Computed values

We ran Stillinger-Weber (force field) on an atomically thin sheet of ordered W₀.₅Mo₀.₅S₂ (strained -0.5% along both in-plane axes) and found that its energy relative to the unstrained structure is 0.645 meV/atom and its mean in-plane 2D stress (positive = tensile) is -0.743 N/m.

We ran SevenNet-0 (machine-learned potential) on Sc8P3I3 (space group C2/m) (-1.5% uniaxial strain along [001], other dimensions held) and found that its energy relative to the unstrained structure is 2.786 meV/atom and its longitudinal stress in uniaxial tension (+) or compression (−) is -1.446 GPa.

When Co₂MoTa (space group Cmmm) (+2.4% shear deformation between [001] and [100]) is calculated with DFT-PBEsol, the energy relative to the unstrained structure is 0.555 meV/atom and the shear stress is 0.577 GPa.

When AlMnO₃ (space group P-1) (under biaxial strain of -1.2% in the (001) plane) is calculated with MACE-MPA-0 (machine-learned potential), the energy relative to the unstrained structure is 3.360 meV/atom and the average in-plane stress (tensile positive) is -4.541 GPa.

When paraelectric lithium metaniobate (under biaxial strain of +3% in the (0001) plane) is calculated with rev-vdW-DF2, the energy relative to the unstrained structure is 16.16 meV/atom and the average in-plane stress (tensile positive) is 7.406 GPa.

When wurtzite AlSb (space group P63mc) (+1% biaxial strain in the (11-20) plane, other dimensions held) is calculated with PET-OMat-S (machine-learned potential), the energy relative to the unstrained structure is 2.076 meV/atom and the average in-plane stress (tensile positive) is 1.067 GPa.

When VTiSi₄ (space group Amm2) (under biaxial strain of +3.6% in the (001) plane) is calculated with PET-MAD-S 1.6 (machine-learned potential), the energy relative to the unstrained structure is 37.52 meV/atom and the average in-plane stress (tensile positive) is 11.66 GPa.

When W2S3Te (space group Imm2) (-0.8% biaxial strain in the (010) plane) is calculated with MACE-MPA-0+D3(BJ) (machine-learned potential), the energy relative to the unstrained structure is 1.731 meV/atom and the average in-plane stress (tensile positive) is -1.787 GPa.